Computed values

compound; symmetry; case; method; remark; result
O vacancy near the monoclinic-ZrO2(001)/amorphous-SiO2 interface; -; a-SiO2 side, 6.2 Å from interface 2, site with 2 Si nearest neighbors; r2SCAN meta-GGA; "one site in one model; includes a wider rearrangement of the stack; not converged with the cell's size; the same calculation in HSE06 missed its lab check"; effective correlation energy U (negative for negative-U behavior), charge state +1 -0.87 eV
Pca2_1 Hf0.5Zr0.5O2(111) ferroelectric capacitor with Pt(111) electrodes under short-circuit boundary conditions; -; 6 cation planes thick, ordered alloy, fcc Pt strained to fit the film, abrupt single-domain model, polarization counted from cubic fluorite, with Ta in place of all the outermost cations and 1/2 O added for each outermost cation at its top interface, polarized toward the top interface; r2SCAN+rVV10; not checked against measurements; average out-of-plane polar cation–anion displacement in the bulk 0.17 Å
reaction SiH3N(CH3)2* → N(CH3)2* + SiH3* on Si-terminated MnP-type RhSi(011) (axes b < a < c) precovered with 3.8 PF3 per nm²; -; lateral cell area: 1.58 nm²; harmonic transition-state theory on optB88-vdW//rev-vdW-DF2; "the same calculation in rev-vdW-DF2 missed its lab check on clean surfaces' barriers; the layer rearranges into a higher form than its reference, and a lower one may exist; an adsorbed state may be short-lived; it may split as it lands; the barrier may be far too high, as the path may not begin at the reactant's lowest pose; only an estimate, as no saddle converged; may be too fast, as any rise to the separated fragments isn't counted"; "base-10 logarithm of the forward reaction rate constant in s⁻¹ at 200 °C 8.9; base-10 logarithm of the forward reaction rate constant in s⁻¹ at 300 °C 9.6; base-10 logarithm of the forward reaction rate constant in s⁻¹ at 400 °C 10.1"
shorted MIM capacitor with a wurtzite Al0.67Sc0.33N(0001) dielectric and Mo(110) electrodes; -; 8 cation planes thick, ordered alloy with zigzag chains of the rarer cation, bcc Mo strained to fit the film, single domain, with Mg in place of all the outermost cations at its top interface, polarized away from the top interface; PBEsol on r2SCAN+rVV10 geometries; the same calculation in HSE06 missed its lab check; "Φn (P pointing away from the interface) 1.33 eV; electron injection barrier at the electrode to which the polarization points 1.05 eV; EF − EV at the interface that the polarisation points away from 1.38 eV; hole Schottky barrier height with polarization pointing toward the interface 1.65 eV"
ZnMgSe2; No. 115; Sc incorporated on the Mg sublattice, ordered phase of the alloy, optimal growth conditions for incorporation, chemical potentials of -2.46 eV (Sc) and -1.29 eV (Mg) relative to their elemental references; r2SCAN+rVV10 with HSE06 band edges + a polaron self-interaction correction; not checked against measurements; E_form at the VBM (q = 0) 1.44 eV
cubic Y2O3; No. 206; O vacancy adjacent to Hf incorporated on the Y sublattice, energetically preferred configuration in each charge state; r2SCAN meta-GGA; not checked against measurements; "P_min (q = +1, EF at VBM), lowest principal value of the elastic dipole tensor Pij (P > 0 for expansion) -7.9 eV; elastic dipole tensor, middle principal component, q = +1, EF at VBM, positive if the defect expands the lattice -6.1 eV; elastic dipole tensor, max. principal value (q = +1, EF at VBM, > 0 for expansion) -4.1 eV"
2×1-reconstructed Si0.5Ge0.5(100) with one H on each dimer atom, modified by adding O at 13.1 per nm²; -; recoil ejection of Si(OH)2 from the surface, Si(OH)2 recoiling as a unit along the outward normal, bound to the surface by 2 Si–O bonds, its Si initially 1.80 Å below the uppermost atom, 1.22 nm² supercell at 0 K; r2SCAN meta-GGA; not checked against measurements; frozen-fragment dissociation energy for loss of neutral Si(OH)2 9.76 eV
ZrB2; No. 191; C interstitial, energetically preferred site, C with 2 neighboring B; r2SCAN meta-GGA; rough, from a coarse k-mesh; V_rel 11.8 Å3
non-crystalline Ga-Zn oxide of metal composition Ga:Zn = 1:5; -; "O atom (bonded to 4 Zn; 2.76 Å from the defect) at interstitial H (charge -1; as H on metal; nearest metals Zn at 1.7 Å, Ga at 1.8 Å, Zn at 2.2 Å, Zn at 3.0 Å and Zn at 3.1 Å)"; HSE06 on r2SCAN geometries; "such values missed their lab check; a learned potential made the glass; usually not the lowest form at this charge"; ¹⁷O NMR quadrupolar coupling parameter C_Q -2.07 MHz
Al3Ru2; No. 139; freestanding 0.44-nm-thick (110)-oriented thin film, 2-layer slab; PBEsol on rescaled r2SCAN geometries; functionals differ widely on its moments; maximum atomic magnetic moment 0.00 μ_B
non-crystalline In-Zn oxide of metal composition In:Zn = 1:3; -; "Zn atom (with a share of the trapped electrons; neighbours O at 2.01, 2.02 and 2.04 Å; nearest metal Zn at 2.45 Å; 3.51 Å from the defect) at interstitial H (charge -1; as a hydroxyl; nearest metals Zn at 2.5 Å, Zn at 2.6 Å, Zn at 2.7 Å, Zn at 2.7 Å and Zn at 2.8 Å)"; LAK on r2SCAN geometries; "such values missed their lab check; a learned potential made the glass; it may ionize in a larger cell; metals trap two of the electrons, and in HSE06 such forms are almost never as stable as charge +1; includes a lasting rearrangement of the glass"; "⁶⁷Zn quadrupole coupling C_Q (eQV_zz/h) 19.2 MHz; electric field gradient asymmetry parameter 0.57"
α-quartz SiO2; No. 154; Hg incorporated on the Si sublattice, charge -1, spin 1/2, about C2 symmetry, nucleus: O with 2 Si at 1.62 to 1.63 Å, 4.41 Å from the atom with the most spin, mean of 2 alike; r2SCAN on HSE06 geometries; in a test radical the isotropic part was over 25% off the all-electron value; "¹⁷O isotropic hyperfine coupling constant -1.42 MHz; anisotropic ¹⁷O hyperfine coupling constant b (A∥ = a + 2b) -2.82 MHz"
the gas-phase abstraction Ti(CH3)2Cp2 + O → Ti(CH2)(CH3)Cp2 + OH; -; -; ωB97M-V//ωB97X-D3(BJ); -; "Eckart tunnelling correction κ for the highest-energy TS at 100 °C 1; Eckart tunnelling correction κ for the highest-energy TS at 200 °C 1; Eckart tunnelling correction κ for the highest-energy TS at 300 °C 1; Eckart tunnelling correction κ for the highest-energy TS at 400 °C 1"
In-Ga-Zn oxide (amorphous, 10:1:1 metal atomic ratio); -; Ga atom (bonded to 5 O at 1.84 to 2.21 Å), quenched, defect-free, sample ID 7; LAK on r2SCAN geometries; "such values missed their lab check; a learned potential made the glass"; ⁷¹Ga quadrupolar coupling constant C_Q 19.6 MHz
protolytic elimination of HF from WO(NH2)3F + NH3 to form WO(NH2)4 in the gas phase; -; -; ωB97X-D3(BJ); -; "entropy of the singlet transition state relative to the separated reactants at 298 K and 1 bar -145.0 J/(mol K); ΔZPVE from the separated reactants to the singlet TS 2.7 kJ mol⁻¹"
H2* + Cl* → HCl* + H* step on Co/Si-terminated CoSi(100) bearing a Cl precoverage of 8.5 atoms per nm²; -; lateral cell area: 1.17 nm²; rev-vdW-DF2; "this method missed its lab check on clean surfaces' barriers; the barrier may be too high, as the path starts above the reactants' lowest state; the surface itself rearranges; it binds differently on the clean surface; the clean surface's value is doubtful"; change in apparent activation energy relative to the clean surface, both measured from the gas phase 1.63 eV